Computed values

[HSE06 on r²SCAN geometries] amorphous InGaZnO4 quenched at 270 K/ps, Zn atom (neighbours O at 1.91, 1.96, 2.00 and 2.08 Å; nearest metal Zn at 2.89 Å; 2.42 Å from the defect) at an O vacancy (charge +2; the missing O was bonded to 1 In, 1 Ga and 2 Zn; nearest metals In at 2.4 Å, Zn at 2.4 Å, Ga at 2.6 Å, Zn at 3.0 Å and Zn at 3.2 Å) (remark: such values missed their lab check; a learned potential made the glass): quadrupole coupling C_Q of ⁶⁷Zn = 29.5 MHz, field-gradient asymmetry η = 0.85